First-principles data

With r2SCAN, we obtain for the (1 1 0) surface of Ti-Ta-Zn compound Ti2TaZn [P4/mmm, no. 123] (slab thickness = 9.1 Å) a mean distance to the nearest neighbour of 2.724 Å, a distance between the film's outermost nuclei of 6.905 Å and a shortest distance between two atoms of 2.713 Å.

Calculations on RhTeBr [P2_1/m, no. 11] with HSE06+D3 yield a calculated band gap of 1.01 eV.

Calculations on Pd substituting for Ni (site 1 of 2) in SrNi4O8 [R-3m] (1 in 8) with PBEsol+DMFT yield a largest lasting moment of a d shell in the paramagnet of 1.002 μB and a largest instantaneous moment of a d shell of 1.369 μB.

Calculations on the (110) surface of Hf4RuZn3 [P4/mmm] (11.5 Å film) with HSEsol yield a work function of 4.49 eV.

Calculations on Te_{At} (site 1 of 2) in LaFAt2 [R3m, no. 160] (substituted fraction x = 1/14) with r2SCAN+D3(BJ) yield a net spin moment of the cell of 1 μB and a largest spin moment on one atom of 0.517 μB.

Calculations on neutral Ir_{Ta} in Ta-Mn-Ir-Rh compound TaMnIrRh [I-4m2, no. 119] (cell size N_atoms = 32) with r2SCAN yield a density of states within about 0.4 eV of the Fermi level of 0.631 states/eV per atom, a spin polarisation near the Fermi level of -14.01 %, a net spin moment of the cell of 0.763 μB and a largest spin moment on one atom of 3.661 μB.

Calculations on ordered Al0.5Ga0.5NbO4 [Cm, no. 8] with HSE06+BSE yield a binding energy of the lowest direct exciton of 1.094 eV, an energy of the lowest bright exciton of 4.664 eV and a refractive index at 589 nm with excitons of 2.111.

Calculations on ordered In0.2Al0.8As0.4Sb0.6 [Cm, no. 8] with mTASK yield a median energy of the optical transitions of 5.202 eV.

With PBEsol, we obtain for a neutral Ti vacancy in TiNb3C2N2 [R3m] (32-atom cell) a density of states within about 0.4 eV of the Fermi level of 0.336 states/eV per atom.

Calculations on the (010) surface of Cs2Ge3Te5 [C2/m] (8.7 Å film) with AM05 yield a work function of 3.92 eV.

Calculations on Zr substituting for Ca in Ca2IrPt3Si4 [C222] (1 in 6) with LDA yield a density of states within about 0.4 eV of the Fermi level of 0.382 states/eV per atom.

With N12, we obtain for the (0 0 1) cubic calcium zirconium hexafluoride surface [Fm-3m, no. 225] (slab thickness = 8.5 Å) an electron affinity of 2.98 eV.